Formula & System & Method & Remark & Mean cation Bader charge in cation plane 1 [e] & Mean cation Bader charge in cation plane 2 [e] & Mean cation Bader charge in cation plane 3 [e] & Mean cation Bader charge in cation plane 4 [e] & Mean cation Bader charge in cation plane 5 [e] & Mean cation Bader charge in cation plane 6 [e] \\
\hline
a shorted capacitor of tetragonal (P4mm) BaTiO3 (001) between Pt(001) electrodes & 17 cation planes thick, ending in TiO2, fcc Pt strained to fit the film, abrupt single-domain model, with Al in place of all the outermost cations at its top interface, polarized toward the top interface, planes counted from the interface that the polarization points away from & r2SCAN+rVV10 & not checked against measurements & 2.18 & 1.57 & 2.29 & 1.56 & 2.30 & 1.56 \\
a shorted capacitor of wurtzite Al0.67Sc0.33N (0001) between Pt(111) electrodes & 8 cation planes thick, ordered alloy with zigzag chains of the rarer cation, fcc Pt strained to fit the film, abrupt single-domain model, with Sc in place of all the outermost cations at its top interface, polarized away from the top interface, planes counted from the interface that the polarization points away from & r2SCAN+rVV10 & not checked against measurements & 1.79 & 2.23 & 2.23 & 2.23 & 2.23 & 2.23 \\
a shorted capacitor of polar (Pca21) Hf0.5Zr0.5O2 (001) between O-ended IrO2(100) electrodes & 8 cation planes thick, ordered alloy, rutile IrO2 strained to fit the film, abrupt single-domain model, polarization counted from cubic fluorite, with 1/2 O removed for each outermost cation at its top interface, polarized away from the top interface, planes counted from the interface that the polarization points away from & r2SCAN+rVV10 & not checked against measurements & 2.60 & 2.66 & 2.67 & 2.67 & 2.67 & 2.67 \\
ferroelectric o-phase (Pca21) Hf$_{0.5}$Zr$_{0.5}$O$_{2}$ (001) layer between two grounded Mo (110) contacts & 8 cation planes thick, ordered alloy, bcc Mo strained to fit the film, abrupt single-domain model, polarization counted from cubic fluorite, polarized from bottom to top, with one added O atom between cation planes 2 and 3 from the bottom, one per 79 Å², neutral cell, planes counted from the interface that the polarization points away from & r2SCAN+rVV10 & not checked against measurements & 2.45 & 2.66 & 2.67 & 2.67 & 2.67 & 2.67 \\
shorted ZnO thin-film capacitor (wurtzite structure, (0001) orientation) with MoN(0001) electrodes terminated by molybdenum & 8 cation planes thick, NiAs-type MoN strained to fit the film, single domain, planes counted from the interface that the polarization points away from & r2SCAN+rVV10 & not checked against measurements; an interface reacted & 0.82 & 1.24 & 1.26 & 1.26 & 1.26 & 1.25 \\